DFT results

| compound | case | functional | result |
|---|---|---|---|
| Sn(NMe2)4 adsorbed on α-cristobalite SiO2(101) with 4.9 F per nm² | adsorbed without dissociation, 0.61/nm² | r2SCAN+rVV10 | minimum N-Si distance between adsorbate N and surface Si 1.99 angstrom; largest-magnitude change in Sn-N bond length on adsorption (signed) 0.131 angstrom; largest-magnitude change in C-N bond length on adsorption (signed) 0.038 angstrom; largest-magnitude change in C-H bond length on adsorption (signed) -0.011 angstrom |
| Co(CO)2(NO) adsorbed on Co/Si-terminated CoSi2(110) | - | rev-vdW-DF2 | nearest surface Si distance from adsorbate N 1.80 angstrom; nearest surface Si distance from adsorbate O 1.74 angstrom; longest Co-C bond length in the adsorbate 1.96 angstrom |